{"compound": "rhombohedral lanthanum aluminate", "space_group": "#167", "system": "Sb_Al center, total spin moment of 1 μB in the +1 charge state and 0 μB in the 0 charge state", "method": "HSE06 hybrid DFT", "remark": "one charge is never the lowest (negative U); such values missed their lab check", "FWHM at 0 K of the luminescence from hole capture by a centre of charge 0 [eV]": 0.56}
{"compound": "β-gallium oxide", "system": "Li_Ga-H_i complex, charge +1, spin 1, on the Ga site with 4 O at a mean 1.84 Å, about Cs symmetry, nucleus: Ga with 4 O at 1.82 to 1.89 Å, 1.89 Å from the atom with the most spin, mean of 2 alike", "method": "DD-PBE0 on HSE06 geometries", "remark": "the isotropic part lacks core polarization", "⁶⁹Ga isotropic hyperfine coupling [MHz]": -38.2, "b(⁶⁹Ga) (axial hf term, A∥ = a + 2b) [MHz]": 0.61}
{"compound": "monoclinic hafnium oxide", "system": "La_Hf-Li_i complex, charge +1, spin 1/2, about C1 symmetry, nucleus: Hf with 7 O at 1.99 to 2.26 Å, 2.23 Å from the atom with the most spin", "method": "HSE06 hybrid DFT", "remark": "the isotropic part lacks core polarization", "isotropic hyperfine coupling constant of ¹⁷⁷Hf [MHz]": -20.1, "¹⁷⁷Hf anisotropic hyperfine parameter b (A∥ = a + 2b) [MHz]": -0.83}
{"compound": "near-interfacial V_O center in the SiO2 (amorphous)/β-Ga2O3(-201) stack", "system": "2.9 Å into the β-Ga2O3 from interface 1, total charge 0, reaction: the O vacancy + H2 → 2 H on its cations", "method": "RPBE", "remark": "one path at one site in one model; not checked against measurements", "energy barrier from the initial state to the transition state [eV]": 0.46, "barrier height for the reverse reaction [eV]": 1.05, "reaction energy ΔEr (EFS − EIS) [eV]": -0.59}
{"compound": "clean h-La2O3(0001) surface", "system": "reacted SiH2I2 (split into H2ISi (on La and O) and I (on La)), θ = 0.83 nm⁻²", "method": "r2SCAN on r2SCAN+rVV10 geometries", "remark": "other products may be lower", "change in the vacuum energy level from the adsorbate-free to the adsorbate-covered surface [eV]": 0.71}
{"compound": "wurtzite aluminum nitride", "space_group": "#186", "system": "C_N-Ti_Al complex, charge -1, spin 1/2, about Cs symmetry, nucleus: Al with 4 N at 1.87 to 1.90 Å, 3.03 Å from the atom with the most spin, mean of 2 alike", "method": "DD-PBE0 on HSE06 geometries", "remark": "the isotropic part lacks core polarization", "²⁷Al isotropic hyperfine coupling constant [MHz]": 16.6, "²⁷Al dipolar hyperfine coupling b (A∥ = a_iso + 2b) [MHz]": 0.83}
{"compound": "OH-terminated α-cristobalite SiO2(101) with 4.9 single Si-OH groups per nm²", "system": "band of the O-H stretch of OH bonded to Si (one mode per cell) at the reacting site after the step Hf-O-H* + TiCl4 → Hf-O-TiCl3* + HCl (earlier: HfCl4 binds at O-H and loses Cl as HCl, then H2O replaces the grafted group's Cl with OH, releasing HCl (three times)), lateral cell size 1.6 nm²", "method": "r2SCAN+rVV10", "remark": "not checked against measurements; the product may have lower forms", "per-cell infrared absorption intensity for light polarized normal to the surface [km/mol]": 4.8}
{"compound": "diamond cubic silicon", "system": "C_Si-F_i complex, total magnetization (μB): 1 for q = 0, 0 for q = -1, metastable minimum for q = -1", "method": "DD-r2SCAN", "remark": "one charge is never the lowest (negative U); one charge would lose its carrier to a band; such values missed their lab check", "relaxation energy in charge state 0, from the equilibrium geometry of charge state -1 [eV]": 0.25, "S (q = 0, from the q = -1 geometry)": 10, "effective harmonic phonon energy of the q = 0 potential energy curve in the 0/-1 configuration coordinate diagram [meV]": 24, "relaxation energy in charge state -1, from the equilibrium geometry of charge state 0 [eV]": 0.11, "S (q = -1, from the q = 0 geometry)": 4.3, "effective harmonic phonon energy of the q = -1 potential energy curve in the 0/-1 configuration coordinate diagram [meV]": 25}
{"compound": "near-interface C_O in an a-HfO2/a-InGa3Zn2O8 stack", "system": "in the amorphous InGa3Zn2O8, 1.9 Å away from interface 1", "method": "r2SCAN meta-GGA", "remark": "one site in one model; one charge is only metastable; includes a wider rearrangement of the stack; the same calculation in HSE06 missed its lab check", "ε(+4/+3) − E_VBM, a-InGa3Zn2O8 [eV]": 3.08, "ε(+2/+1) − E_VBM, a-InGa3Zn2O8 [eV]": 3.84, "ε(0/-1) − E_VBM, a-InGa3Zn2O8 [eV]": 3.29}
{"compound": "amorphous indium-gallium oxide (1:1 In:Ga)", "system": "nearest metal to an H on metal at an O vacancy holding one H (charge +1)", "method": "r2SCAN ΔSCF", "remark": "not checked against measurements; a learned potential made the glass; some sites aren't minima in HSE06; some sites include a lasting rearrangement of the glass", "1σ scatter in ΔEB(In 3d) over 7 sites where the atom is In [eV]": 0.22}
{"compound": "ligand dissociation step Al(CH3CH(CH2)CH3)(CH2CHCH2)_ads → Al(CH2CHCH2)_ads + CH3CH(CH2)CH3_ads on the Al-terminated Ni2Al3(10-11) slab", "method": "RPBE//rev-vdW-DF2", "remark": "this method puts whole depositions too far uphill", "ΔE of reaction with adsorbates at infinite separation [eV]": -0.22}
{"compound": "ZrSiO4", "space_group": "I41/amd", "system": "La on Zr's site next to Y on Zr's site, charge 0, spin 1, about C1 symmetry, nucleus: Si with 4 O at 1.60 to 1.62 Å, 6.5 Å from the atom with the most spin", "method": "DD-PBE0 on HSE06 geometries", "remark": "the defect's images may have set the spin's place; the isotropic part lacks core polarization", "isotropic hyperfine interaction with the ²⁹Si nucleus [MHz]": 16.0, "anisotropic ²⁹Si hyperfine constant b (A∥ = a + 2b) [MHz]": -0.18}
{"compound": "diamond(100)-(2×1) surface whose dimer atoms each carry one H", "system": "etch step (*C)2(*CH)CH + OH(g) → (*C)2(*CH)C• + H2O(g) (OH• taking H), lateral cell area of 1.01 nm²", "method": "HSE06-D3(BJ)//r2SCAN+rVV10", "remark": "not checked against measurements", "E_ads of the reactant prior to reaction (more negative = stronger binding) [eV]": -0.15, "ΔEr from isolated reactants to desorbed products [eV]": -0.63, "final-state energy before desorption, relative to the separated reactants [eV]": -0.94, "energy to desorb the gaseous product [eV]": 0.31}
{"compound": "HBr adsorbed on Al-terminated D023-ZrAl3(110)", "method": "detailed balance with unit sticking on r2SCAN+rVV10//rev-vdW-DF2", "remark": "the same calculation in rev-vdW-DF2 missed its lab check on binding energies", "log10 of the desorption rate constant in s⁻¹ at 200 °C": 11.5, "log10 of the desorption rate constant in s⁻¹ at 300 °C": 11.9, "log10 of the desorption rate constant in s⁻¹ at 400 °C": 12.2}
{"compound": "amorphous Al2O3 between TaN(001) electrodes", "system": "Ta atom (bonded to 5 N at 2.18 to 2.30 Å, 1 O at 2.41 Å and 1 Ta at 2.81 Å; in the electrode's outer plane) in a stack", "method": "r2SCAN meta-GGA", "remark": "one small model of the interface; the stack has a lower, rebuilt form", "topological (Bader) charge of Ta in the ground state [e]": 1.83}
{"compound": "surface reaction RuO(C6H6)_ads → RuO_ads + C6H6_ads over Ru(0001)", "method": "harmonic transition-state theory on optB88-vdW//rev-vdW-DF2", "remark": "the same calculation in rev-vdW-DF2 missed its lab check on barriers; an adsorbate's ring lies on the surface, and has nearly left its metal", "log10(kf/s⁻¹) at 200 °C": 10.1, "log10(kf/s⁻¹) at 300 °C": 10.6, "log10(kf/s⁻¹) at 400 °C": 10.9}